{"formula": "gaseous AuCl2", "case": "name: gold dichloride", "xc": "r2SCAN-D4//ωB97X-D3(BJ)", "remark": "not checked against measurements", "vertical ionization energy [eV]": 10.44, "vertical electron affinity [eV]": 3.96, "adiabatic electron affinity [eV]": 4.04, "anion vertical detachment energy [eV]": 4.20}
{"formula": "gaseous SiH(NHMe)", "case": "name: hydrido(methylamido)silicon", "xc": "CCSD(T)//ωB97X-D3(BJ)", "remark": "not checked against measurements", "vertical ionization energy [eV]": 8.68, "adiabatic ionization energy [eV]": 8.27}
{"formula": "gaseous SiHEt", "case": "name: ethylhydridosilicon", "xc": "B2GP-PLYP-D3(BJ)//ωB97X-D3(BJ)", "remark": "not checked against measurements", "vertical ionization energy [eV]": 8.39, "adiabatic ionization energy [eV]": 7.94, "anion vertical detachment energy [eV]": 0.79}
{"formula": "gaseous Zn(OH)", "case": "name: hydroxozinc", "xc": "PBE0-D3(BJ)//ωB97X-D3(BJ)", "remark": "not checked against measurements", "vertical ionization energy [eV]": 8.78, "adiabatic ionization energy [eV]": 8.72, "vertical electron affinity [eV]": 1.37, "adiabatic electron affinity [eV]": 1.47, "anion vertical detachment energy [eV]": 1.58}
{"formula": "gaseous MoO2I", "case": "name: iododioxomolybdenum", "xc": "B2GP-PLYP-D3(BJ)//ωB97X-D3(BJ)", "remark": "not checked against measurements", "vertical ionization energy [eV]": 8.80, "adiabatic ionization energy [eV]": 8.66, "adiabatic electron affinity [eV]": 2.45}
{"formula": "gaseous W(O)Me2", "case": "name: dimethyloxotungsten", "xc": "r2SCAN-D4//ωB97X-D3(BJ)", "remark": "not checked against measurements; a ground state's spin is unsure", "vertical ionization energy [eV]": 8.22, "adiabatic ionization energy [eV]": 7.17, "vertical electron affinity [eV]": 0.94, "adiabatic electron affinity [eV]": 0.99}
{"formula": "gaseous Ga(EtCp)", "case": "name: (ethylcyclopentadienyl)gallium", "xc": "PBE0-D3(BJ)//ωB97X-D3(BJ)", "remark": "not checked against measurements", "vertical ionization energy [eV]": 8.34, "adiabatic ionization energy [eV]": 7.73}
{"formula": "gaseous Hf(NMe2)", "case": "name: (dimethylamido)hafnium", "xc": "CCSD(T)//ωB97X-D3(BJ)", "remark": "not checked against measurements; spin-contaminated", "vertical ionization energy [eV]": 6.02, "adiabatic ionization energy [eV]": 5.93}